{"compound": "single oxygen adatom on a bare InAs(110) surface", "method": "transition-state theory on HSE06//r2SCAN+rVV10 with r2SCAN+rVV10's prefactor", "remark": "the same calculation in r2SCAN+rVV10 missed its lab check on barriers; the saddle lies beneath the surface", "surface-diffusion hop rate per path, second-lowest-barrier direction, 25 °C [s⁻¹]": 5e-23, "surface-diffusion hop rate per path, second-lowest-barrier direction, 100 °C [s⁻¹]": 5.9e-16, "surface-diffusion hop rate per path, second-lowest-barrier direction, 250 °C [s⁻¹]": 6.8e-08, "surface-diffusion hop rate per path, second-lowest-barrier direction, 400 °C [s⁻¹]": 0.0020}
{"compound": "In monomer on W(100)", "method": "transition-state theory on r2SCAN+rVV10", "remark": "this method missed its lab check on barriers; the slab's magnetism may be an artefact", "surface-diffusion hop rate per path, second-lowest-barrier direction, 25 °C [s⁻¹]": 2.7e-08, "surface-diffusion hop rate per path, second-lowest-barrier direction, 100 °C [s⁻¹]": 0.00030, "surface-diffusion hop rate per path, second-lowest-barrier direction, 250 °C [s⁻¹]": 13, "surface-diffusion hop rate per path, second-lowest-barrier direction, 400 °C [s⁻¹]": 4600}
{"compound": "single niobium adatom on a bare AlN(10-10) surface", "method": "transition-state theory on rev-vdW-DF2 with r2SCAN+rVV10's prefactor", "remark": "the same calculation in r2SCAN+rVV10 missed its lab check on barriers; assumes that the spin changes freely along the path; functionals disagree on its spin", "surface-diffusion hop rate per path, second-lowest-barrier direction, 25 °C [s⁻¹]": 4.5e-33, "surface-diffusion hop rate per path, second-lowest-barrier direction, 100 °C [s⁻¹]": 6.4e-24, "surface-diffusion hop rate per path, second-lowest-barrier direction, 250 °C [s⁻¹]": 1.8e-13, "surface-diffusion hop rate per path, second-lowest-barrier direction, 400 °C [s⁻¹]": 1.1e-07}